Calculated properties

With r²SCAN+U, we obtain for Fe2VO4 (C2/m) a site-resolved magnetic moment (V) of 1.46 μ_B.

With r²SCAN, we obtain for Pd3Ni2Ti3 (Immm) a Ti 3d contribution to N(EF) in states per eV per Ti atom of 1.04, a Ni 3d contribution to N(EF) in states per eV per Ni atom of 0.49 and a Pd 4d contribution to N(EF) in states per eV per Pd atom of 0.21.

Calculations on CdPt5Ge (P4/mmm) with r²SCAN yield an Im ε_inter at ħω = 3 eV of 12 and an Im ε_inter at ħω = 5 eV of 6.2.

Calculations on CuNpF6 (I4/m) with r²SCAN yield an E_above_hull of 62 meV/atom, a cohesive energy per atom of 4.82 eV/atom, a calculated density of 4.93 g/cm³ and a ΔEf with SOC of -3.125 eV/atom.

With r²SCAN+U, we obtain for thallium cobalt trichloride (Pbca) a magnetic moment per atom of 0.00 μB per atom.

With r²SCAN, we obtain for GaAgV4C2 (P-6m2) a D(EF) of 0.50 per eV per atom.

Calculations on Au8Ag3Sr3 (Immm) with r²SCAN yield a Sr 4d contribution to N(EF) in states per eV per Sr atom of 0.31, an Ag 4d contribution to N(EF) in states per eV per Ag atom of 0.038 and an Au 5d contribution to N(EF) in states per eV per Au atom of 0.050.

With r²SCAN, we obtain for Ga2Pd4Y2La (C2/m) an Im ε_inter at ħω = 3 eV of 8.0 and an Im ε_inter at ħω = 5 eV of 7.5.

Calculations on ZrYAs (I4/mmm) with r²SCAN yield a volume-specific absorption cross-section σ_abs/V of a small sphere in H₂O (400–700 nm) of 18 μm²/μm³ and a volume-specific absorption cross-section σ_abs/V of a small sphere in H₂O (700–1350 nm) of 7.1 μm²/μm³.

With r²SCAN, we obtain for SnAl2Sc (I4/mmm) an electron occupation of the 5p subshell per tin atom of 2.6 and a centroid of the occupied Sn 5p PDOS (EF = 0) of -3.52 eV.

Calculations on Al4Au3Ca2Ge (P-4m2) with r²SCAN yield a calculated density of 7.04 g/cm³.

With r²SCAN, we obtain for GaSe2H (Pna2_1) a VB1–VB2 splitting of 0.12 eV.